With PBEsol ΔSCF on r²SCAN+rVV10 geometries, we obtain for a B atom (in BCl2; bonded to 2 Cl, and to Si of the surface) of the adsorbed product of the step Si-H* + BCl3 → Si-BCl2* + HCl on H-terminated Si(100)-(2×1) (one H per dimer atom) (surface coverage 0.85 nm⁻²) (remark: its lab check passed, but had no case like this; the product may have lower forms; less sure, as electrons probably drifted into a level that the hole pulls down) a core-level B 1s binding energy (from the vacuum level of the adsorbate-free surface, calibrated to one measured line) of 195.96 eV.
With HSE06 ΔSCF on r²SCAN+rVV10 geometries, we obtain for a B atom (in BCl2; bonded to 2 Cl, and to C of the surface) of reacted BCl3 (split into CH3BCl2 (with CH3 from the slab, with no bond to the surface) and Cl (on Si)) on trimethylsilylated α-cristobalite SiO₂(101) (2.4 OSiMe3/nm², 2.4 OH/nm²) (surface coverage 0.61 nm⁻²) (remark: its lab check passed, but had no case like this; one of several forms of this termination; other products may be lower; less sure, as electrons probably drifted into a level that the hole pulls down) a core-level B 1s binding energy (from the vacuum level of the adsorbate-free surface, calibrated to one measured line) of 197.33 eV.
Calculations on a B atom (in B2H5; bonded to 3 H and B, and to 2 Ru of the surface; one of 2 alike) of reacted B2H6 (split into B2H5 (on Ru) and H (on Ru)) on Ru(0001), with a quarter layer of O in hcp hollows (2×2) (coverage 0.99 per nm²) with r²SCAN ΔSCF on r²SCAN+rVV10 geometries (remark: its lab check passed, but had no case like this; other products may be lower) yield a core-level B 1s binding energy (from the Fermi level, calibrated to one measured line) of 188.67 eV.
With r²SCAN ΔSCF on r²SCAN+rVV10 geometries, we obtain for a B atom (bonded to 3 H, and to O of the surface) of intact adsorbed BH3 on amorphous Al2O3 with 7.2 OH per nm² (coverage 0.90 per nm²) (remark: its lab check passed, but had no case like this; one small patch, and a learned potential made the glass; the surface is metastable, as it has a lower form; a bond of the surface opens) a core-level B 1s binding energy (from the vacuum level of the adsorbate-free surface, calibrated to one measured line) of 193.89 eV.
With HSE06 ΔSCF on r²SCAN+rVV10 geometries, we obtain for a B atom (bonded to 3 C) of gaseous trimethylborane (BMe3) (isolated-molecule calculation) a core-level B 1s binding energy (from the vacuum level, calibrated to one measured line) of 195.84 eV and a core-level B 1s binding-energy shift (relative to B bonded to 3 Cl in gaseous BCl3) of -4.14 eV.